Simulation summary

PBEsol predicts that rhombohedral B4PAs2Sb (R3m, #160) has a ρ_calc of 5.067 g/cm³, a mean NN distance of 2.046 angstrom, an a-axis length of 3.420 angstrom, a c of 33.57 angstrom and a mean bond length between the B site and its 4 nearest neighbours of 2.097 angstrom. PBE gives tetragonal ordered Sn0.125Si0.375Ge0.5 (P-4m2, #115) an a-axis length of 4.057 angstrom, a c of 11.54 angstrom, a ρ_calc of 4.315 g/cm³ and a mean NN distance of 2.467 angstrom. PBE gives 33R-SiC an a-axis length of 3.095 angstrom, a c of 83.53 angstrom, a ρ_calc of 3.171 g/cm³, a mean NN distance of 1.895 angstrom, a min. C–1NN distance of 1.894 angstrom and a first-shell C bond distance (max.) of 1.904 angstrom. In the lab, it shows a = 3.08, c = 83.1 Å (33R). In the lab, SiC (moissanite (hexagonal), P63mc) shows a density of 3.2 g/cm³. PBEsol predicts that monoclinic ordered Hf0.5Zr0.5Si (P2_1/c, #14) (+3% uniaxial strain along [001]) has a first-shell Hf bond distance (max.) of 2.888 angstrom and a mean transverse strain ε_trans of -0.756 %. PBEsol gives GaAlB2N4 (P3m1) (-1.5% biaxial strain in the (0001) plane) an a-axis length of 2.813 angstrom, a c of 19.03 angstrom, a ρ_calc of 4.441 g/cm³, a mean NN distance of 1.668 angstrom, a min. Al–1NN distance of 1.791 angstrom and a first-shell Al bond distance (max.) of 1.890 angstrom. PBEsol gives trigonal PdPtSbAs (P3m1, #156) a density of states within about 0.2 eV of the Fermi energy of 0.531 states/eV per atom and an avg. Fermi velocity vF of 6.234 10⁵ m/s. PBEsol predicts that a sheet of WMoS4 (-0.75% biaxial strain in its plane) (remark: doubtful) has a conduction-band effective mass of 0.65 m0. vdW-DF2 predicts that tetragonal AgGaS2 (I-42d, #122) (on the lattice of AgGaSe2) has a calculated lowest direct bandgap of 0.180 eV. As measured, unstrained AgGaS2 (chalcopyrite, I-42d) has a band gap of 2.6 eV (direct, approximate).